DFT results

Formula	Method	Remark	Log10 of the desorption rate constant in s⁻¹ (200 °C)	Log10 of the desorption rate constant in s⁻¹ (300 °C)	Log10 of the desorption rate constant in s⁻¹ (400 °C)
Al(EtCp)Cl2 adsorbed on Al-terminated NiAl(100)	detailed balance with unit sticking on rev-vdW-DF2	this method missed its lab check on binding energies; an adsorbate's ring lies on the surface, and has nearly left its metal	-16.9	-10.8	-6.5